Simulation summary

amorphous InGaZnO4 (a-InGaZnO4), O atom (bonded to 3 In and 1 Ga; 3.08 Å from the defect) at interstitial H (charge -1; as H on metal; nearest metals Zn at 1.7 Å, Ga at 1.9 Å, In at 3.0 Å, In at 3.3 Å and Zn at 3.4 Å) by r2SCAN (remark: not checked against measurements; a learned potential made the glass; usually not the lowest form at this charge; without the cell's charged background, about 0.2 eV higher per unit of positive charge; with the core hole its sign may differ) -> initial-state O 1s binding energy relative to the average for oxygen in the defect-free film -0.20 eV, initial-state contribution to the O 1s binding energy shift, referenced to the same atom with no defect present -0.10 eV